## (0001)-oriented Er1 H3 O3 surface in P6₃/m, film thickness 3.5 Å
r2SCAN results
remark: not the ground state
maximum local spin moment: 2.961 μ_B

## (1 0 0)-oriented Cu4 Ni4 Rh1 surface in I4/mmm, film thickness 7.6 Å
PBEsol results
magnetic moment: 0.3 μ_B/atom

## Ga1 In1 Te2 in P3m1, 2D sheet, 2-layer slab
r2SCAN+D3(BJ) results
cleavage energy E_cl: 0.2 J/m2

## Ga5 N1 P4 in I-4
PBEsol results
volume: 18 A^3/atom

## α-dimagnesium tricarbide, Ni_Mg, Ni doping level: 12.5%
evGW@r2SCAN results
calculated E_gap (HOMO-LUMO): 2.110 eV

## Cl4 I2 Rb2 Te1 in I4/m
AM05 results
remark: doubtful: it includes the strain energy of another functional's geometry
formation energy per atom: -1.1 eV per atom

## (1 0 0)-oriented Ag2 Be1 S4 Sn1 surface in I-42m, film thickness 13.1 Å
r2SCAN results
conduction band minimum below the vacuum level: 4.5 eV

## YSc5Ga2N8 in Cm, neutral N vacancy (site 8 of 8), 48-atom cell, from the pure elements
PBEsol results
energy of formation: 3.7 eV

## Ga2GeSe in I-42d
GLLB-SC results
directional harmonic mean hole mass ⟨1/m_h*⟩⁻¹: 0.164 m0

## Ba2 Mg1 O6 Pt1 in Fm-3m, Zn_Mg, site fraction 1/4
r2SCAN results
density of states within about 0.4 eV of the Fermi energy: 0.644 states/eV per atom

## Rb5NaO2Te in P4/mmm, neutral Na vacancy, 36-atom cell, from the pure elements
PBEsol results
energy of formation: 2.1 eV

## Se1 Ta2 in P4/nmm, Na_Ta (13-fold site), site fraction 1/16
rMS-RPBEl results
remark: doubtful: it includes the strain energy of another functional's geometry
energy of substitution: 0.8 eV

## Mn3PtS8 in R-3m, sheet, 1 layer
r2SCAN+rVV10 results
magnetic moment: 0.8 μ_B/atom

## In2Ga2Al3N7 in Cm, B substituting for Al (site 3 of 3), 1 in 6
r2SCAN results
lattice constant a: 23.06 Å
lattice parameter b: 3.201 Å
c-axis lattice parameter: 4.499 Å
average distance from the impurity site to the 4 nearest atoms: 1.703 Å
volume change per atom: -3.160 %

## Fe1 Ni1 Ti4 in Cmmm
r2SCAN-L results
remark: doubtful: it includes the strain energy of another functional's geometry
formation energy per atom: -0.2 eV per atom

## ScIr2NiB in P4/mmm, neutral B-on-Ni antisite, 30-atom cell, from the pure elements
PBEsol results
energy of formation: 0.2 eV